First-principles data

wurtzite AlN with zirconium substituted on 6.25% of cation sites and a compensating cation-vacancy concentration of 2.08% of cation sites ((0001) film with ε_xx = ε_yy = +1% in the film plane, one Al44Zr3N48 SQS supercell, all dipoles reversed together via the layered hexagonal structure) was studied in DFT-PBEsol (remark: the same calculation in r2SCAN+rVV10 missed its lab check; real films switch at far lower fields), where its ideal coercive field from the steepest point of the switching energy profile, forward equals 23.4 MV/cm and its intrinsic coercive field from the maximum slope of the switching path, backward equals 23.4 MV/cm.